clean Si(001)-2×1, band of the antisymmetric Si-Cl stretch of Cl bonded to Si (2 modes per cell) at the reacting site after the step SiHCl3(g) → SiCl3* + H* (at the two atoms of one dimer (bare Si and bare Si)), 2.4 nm² cell by PBEsol (remark: not checked against measurements; the product may have lower forms) => I$_{IR}$ per cell (E ⊥ surface) 36 km/mol
a-SiO$_2$ (4.1 OH/nm²), band of the rock of CH3 bonded to N (the higher in wavenumber of 2 such; 3 modes per cell) at the reacting site before the step O-H* + O-Hf(NEtMe)3* → (O)2Hf(NEtMe)2* + HNEtMe (earlier: Hf(NEtMe)4 binds at O-H and loses NEtMe as HNEtMe), lateral cell size 1.5 nm² by PBEsol (remark: not checked against measurements; one small patch, and a learned potential made the glass) => I$_{IR}$ per cell (E ⊥ surface) 13 km/mol